Formula & Symmetry & System & Theory & Remark & Magnetization M [μB per atom] \\
\hline
Fe₄CoNiPt₂ & Pmmm & 1 + 1 superlattice & DFT (PBEsol) & doubtful & 1.70 \\